DFT results

Crystal  Space group  Case  Functional  Remark  Result
tetragonal GdCo₂B₂  I4/mmm  (101) surface, film 9.9 angstroms in thickness  r2SCAN meta-GGA  doubtful  density of states within about 0.2 eV of the Fermi level 0.409 states/eV per atom; spin polarisation near the Fermi level 0.18 %; largest spin moment on one atom 7.176 μB
orthorhombic BaMg₂Au  Cmcm  (001) surface, film 8.4 angstroms in thickness  r2SCAN meta-GGA  -  density of states within about 0.2 eV of the Fermi level 0.560 states/eV per atom
NbNi2Al  P4/mmm  (110) surface, 17.6 Å film  HISS  -  density of states within about 0.2 eV of the Fermi level 0.470 states/eV per atom
tetragonal Zr₂PdAl  P4/mmm  (110) surface, film 8.5 angstroms in thickness  r2SCAN meta-GGA  -  density of states within about 0.2 eV of the Fermi level 0.959 states/eV per atom
Pt2Ni3Sn4  P3m1  -  DFT (PBEsol)  -  density of states within about 0.2 eV of the Fermi level 0.447 states/eV per atom
RuRh4  R-3m  (10-11) surface, 9.2 Å film  HSE06 hybrid DFT  -  density of states within about 0.2 eV of the Fermi level 0.927 states/eV per atom
Y4HfN5  I4/m  (110) surface, 5.3 Å film  HSE12s  -  density of states within about 0.2 eV of the Fermi level 0.254 states/eV per atom
hexagonal YRh₂Sn  P6₃/mmc  (10-10) surface, film 7.7 angstroms in thickness  DFT (PBEsol)  -  density of states within about 0.2 eV of the Fermi level 0.785 states/eV per atom